Computed values

When Hf3ZrSe8 (R-3m) is calculated with r2SCAN+rVV10, the exfoliation energy is 16.6 meV/Å², the exfoliation energy is 68 meV/atom, the exfoliation energy from a better stacking is 18.8 meV/Å² and the layer ionisation energy is 5.92 eV. We ran r2SCAN+rVV10 on InLiCl4 (C2/m, monoclinic) and found that its exfoliation energy is 11.1 meV/Å², its exfoliation energy is 43 meV/atom, its exfoliation energy from a better stacking is 11.3 meV/Å² and its layer ionisation energy is 8.40 eV. We ran r2SCAN+rVV10 on MnAsS4 (C2/m, monoclinic) and found that its exfoliation energy is 19.1 meV/Å², its exfoliation energy is 64 meV/atom, its layer states at Fermi level is 0.15 per eV per atom, its layer work function is 5.70 eV and its layer net moment is 2.25 μB per formula unit. When Tl2GeO3 (Cmc21, orthorhombic) is calculated with r2SCAN+rVV10, the exfoliation energy is 24.5 meV/Å², the exfoliation energy is 55 meV/atom, the layer ionisation energy is 5.51 eV and the layer electron affinity is 2.38 eV. When InBr2Cl (C2) is calculated with r2SCAN+rVV10, the exfoliation energy is 11.2 meV/Å², the exfoliation energy is 53 meV/atom, the layer ionisation energy is 7.79 eV and the layer electron affinity is 3.98 eV. We ran r2SCAN+rVV10 on Nb3SeCl7 (P3m1) and found that its exfoliation energy is 14.5 meV/Å², its exfoliation energy is 53 meV/atom, its layer step in vacuum level is 0.60 eV, its layer thickness between outermost nuclei is 3.49 Å and its layer strain when freed is 0.0 %. When CaSO4·2H2O (C2/c) is calculated with r2SCAN+rVV10, the exfoliation energy is 25.9 meV/Å², the exfoliation energy is 34 meV/atom, the exfoliation energy without relaxing the layer is 50.3 meV/Å², the exfoliation energy from a better stacking is 38.7 meV/Å² and the layer ionisation energy is 7.05 eV. When Bi(NO3)(SeO3) (C2/c) is calculated with r2SCAN+rVV10, the exfoliation energy is 25.5 meV/Å², the exfoliation energy is 49 meV/atom and the layer ionisation energy is 7.56 eV. We ran r2SCAN+rVV10 on Cs4PaO4 (C2/m) and found that its exfoliation energy is 17.4 meV/Å², its exfoliation energy is 49 meV/atom, its layer states at Fermi level is 0.18 per eV per atom, its layer work function is 2.30 eV and its layer net moment is 0.90 μB per formula unit. We ran r2SCAN+rVV10 on MgSb2Te4 (R-3m, rhombohedral) and found that its exfoliation energy is 19.2 meV/Å², its exfoliation energy is 44 meV/atom and its layer ionisation energy is 4.95 eV. When Ba4Cu (Cmce) is calculated with r2SCAN+rVV10, the exfoliation energy is 45.9 meV/Å², the exfoliation energy is 310 meV/atom, the layer states at Fermi level is 0.99 per eV per atom, the layer work function is 2.39 eV and the layer net moment is 0.86 μB per formula unit. We ran r2SCAN+rVV10 on BiSbTe2S (R3m, rhombohedral) and found that its exfoliation energy is 19.1 meV/Å², its exfoliation energy is 59 meV/atom and its layer step in vacuum level is 0.13 eV. When Sb2O3 (C2/m, monoclinic) is calculated with r2SCAN+rVV10, the exfoliation energy is 18.3 meV/Å², the exfoliation energy is 75 meV/atom and the layer ionisation energy is 5.43 eV. When ZnNiCaBa (R3m, rhombohedral) is calculated with r2SCAN+rVV10, the exfoliation energy is 43.9 meV/Å², the exfoliation energy is 170 meV/atom, the layer states at Fermi level is 0.71 per eV per atom, the layer step in vacuum level is 0.02 eV and the layer thickness between outermost nuclei is 3.95 Å. We ran r2SCAN+U+rVV10 on Fe2Cl3F (C2/m) and found that its exfoliation energy is 9.2 meV/Å², its exfoliation energy is 31 meV/atom, its exfoliation energy from a better stacking is 11.3 meV/Å² and its layer ionisation energy is 6.95 eV. When Sb3O2S2 (C2/m, monoclinic) is calculated with r2SCAN+rVV10, the exfoliation energy is 35.0 meV/Å², the exfoliation energy is 125 meV/atom, the layer states at Fermi level is 0.28 per eV per atom, the layer work function is 5.23 eV and the layer thickness between outermost nuclei is 3.44 Å.